the study of adsorption in BEEF-vdW (on RPBE's structures) predicts that the (010) V3AsO surface [Cmcm] has a Bayesian error estimate σ for the adsorption energy of hydrogen (BEEF-vdW) of 0.06 eV.

the study of adsorption in BEEF-vdW (on RPBE's structures) predicts that the (001) Zr4BN surface [P2/m] has a Bayesian error estimate σ for the adsorption energy of hydrogen (BEEF-vdW) of 0.12 eV, a standard deviation σ_BEEF of the binding energy of adsorbed OH of 0.35 eV and a BEEF-vdW ensemble uncertainty in the adsorption energy difference between H and OH of 0.24 eV.

the study of adsorption in BEEF-vdW (on RPBE's structures) predicts that the (100) Sc3ZrO surface [P4/mmm] (slab: large) has a Bayesian error estimate σ for the adsorption energy of hydrogen (BEEF-vdW) of 0.14 eV.

the study of adsorption in BEEF-vdW (on RPBE's structures) gives the (001) Hf2Bi surface [C2/m] a Bayesian error estimate σ for the adsorption energy of hydrogen (BEEF-vdW) of 0.07 eV, a Bayesian error estimate σ for the adsorption energy of chlorine (BEEF-vdW) of 0.16 eV and a BEEF-vdW ensemble uncertainty in the adsorption energy difference between H and Cl of 0.15 eV.

the study of adsorption in BEEF-vdW (on RPBE's structures) gives the (110) Fe11Si5 surface [Pm-3m] a Bayesian error estimate σ for the adsorption energy of hydrogen (BEEF-vdW) of 0.07 eV, a Bayesian error estimate σ for the adsorption energy of sulfur (BEEF-vdW) of 0.16 eV and a BEEF-vdW ensemble uncertainty in the adsorption energy difference between H and S of 0.13 eV.

the study of adsorption in BEEF-vdW (on RPBE's structures) gives the (001) Ti2VMo2 surface [I4/mmm] (slab: large) a Bayesian error estimate σ for the adsorption energy of hydrogen (BEEF-vdW) of 0.06 eV.

the study of adsorption in BEEF-vdW (on RPBE's structures) predicts that the (110) surface of NiPdSi2 [Pmc21] (slab: large) has a Bayesian error estimate σ for the adsorption energy of hydrogen (BEEF-vdW) of 0.05 eV, a Bayesian error estimate σ for the adsorption energy of sulfur (BEEF-vdW) of 0.14 eV and a BEEF-vdW ensemble uncertainty in the adsorption energy difference between H and S of 0.15 eV.

the study of adsorption in BEEF-vdW (on RPBE's structures) gives the (10-10) NdZnGa surface [P6_3mc] (slab: large) a Bayesian error estimate σ for the adsorption energy of hydrogen (BEEF-vdW) of 0.14 eV.

the study of adsorption in BEEF-vdW (on RPBE's structures) predicts that the (11-22) Zr5Pb3As surface [P6_3/mcm] has a Bayesian error estimate σ for the adsorption energy of hydrogen (BEEF-vdW) of 0.09 eV.

the study of adsorption in BEEF-vdW (on RPBE's structures) gives the (061) surface of HfZrCuSi4 [Cmcm] a Bayesian error estimate σ for the adsorption energy of hydrogen (BEEF-vdW) of 0.06 eV.

the study of adsorption in BEEF-vdW (on RPBE's structures) gives the (111) surface of Rh3BiH [Pm-3m] a Bayesian error estimate σ for the adsorption energy of hydrogen (BEEF-vdW) of 0.09 eV, a standard deviation σ_BEEF of the binding energy of adsorbed OOH of 0.42 eV and a BEEF-vdW ensemble uncertainty in the adsorption energy difference between H and OOH of 0.37 eV.

the study of adsorption in BEEF-vdW (on RPBE's structures) predicts that the (100) Hf2TaRu5B2 surface [P4/mbm] has a Bayesian error estimate σ for the adsorption energy of hydrogen (BEEF-vdW) of 0.05 eV.